Within r2SCAN meta-GGA, a neutral C interstitial in Si3C2Ge in Pmn21 (24-atom cell) is found to have a density of electronic states g(E) within roughly 0.4 eV on either side of the Fermi level of 0.129 states/eV per atom.

A neutral vacancy on the hafnium sublattice (V<sub>Hf</sub>) (next to 3 S) in Hf3 S1 Se1 Te4 in P3m1 (36 atoms/cell) was studied in HSE06+D3(BJ) (remark: doubtful: the cell, or its vacuum, may be too small for this result), where its density of electronic states g(E) within roughly 0.4 eV on either side of the Fermi level equals 0.121 states/eV per atom.

Cd substituting for Si in C40 TiSi2 in P6222 (16.7% Cd) was studied in DFT-LDA, where its density of electronic states g(E) within roughly 0.4 eV on either side of the Fermi level equals 0.675 states/eV per atom.

Lu substituting for Ir in IrGe4 in P3121 (1 in 6) was studied in BLYP, where its density of electronic states g(E) within roughly 0.4 eV on either side of the Fermi level equals 0.309 states/eV per atom.

C4 Hf3 V1 in Pm-3m was studied in SOGGA, where its density of electronic states g(E) within roughly 0.4 eV on either side of the Fermi level equals 0.357 states/eV per atom.

Within HSE06 hybrid DFT, a bismuth-for-indium substitution (Bi<sub>In</sub>) in MAX-phase Zr<sub>2</sub>InN (1-in-8 replacement) is found to have a density of electronic states g(E) within roughly 0.4 eV on either side of the Fermi level of 0.337 states/eV per atom.

A titanium-for-scandium substitution (Ti<sub>Sc</sub>) (11-fold site) in P2 Ru1 Sc6 in P31m (1-in-18 replacement) was studied in r2SCAN meta-GGA, where its density of electronic states g(E) within roughly 0.4 eV on either side of the Fermi level equals 0.875 states/eV per atom.

Within DFT (PBEsol), a sodium-for-titanium substitution (Na<sub>Ti</sub>) in dititanium carbide in I4<sub>1</sub>/amd (1-in-16 replacement) is found to have a density of electronic states g(E) within roughly 0.4 eV on either side of the Fermi level of 0.632 states/eV per atom.